Computed values

V5Ti (P2/m, monoclinic) | HISS (remark: doubtful: it relaxed to a cell whose proportions differ from the given one's by over 8%) | volume 13.6 Å³ per atom
Ga5Co2Sr (Immm, orthorhombic) | DFT-PBEsol | volume 16.9 Å³ per atom
Sn2Pb3S4Se (I4mm, tetragonal) | PET-OMAD-S (machine-learned potential) | volume 25.4 Å³ per atom
Rb2In2As2O (C2/m) | DFT-HSE06 | volume 28.0 Å³ per atom